[r2SCAN+U+rVV10] Cu3Si4O12H2 (space group P-1, triclinic) (remark: the magnetic order is undecided): largest atomic moment = 0.75 μB, magnetisation = 0.05 T, lead of parallel spins over the best other order = -3 meV per magnetic atom
[r2SCAN+U] Mn2WO6 (space group P321) (remark: the magnetic order is undecided): largest atomic moment = 3.46 μB, magnetisation = 0.96 T, lead of parallel spins over the best other order = 0.0 meV per magnetic atom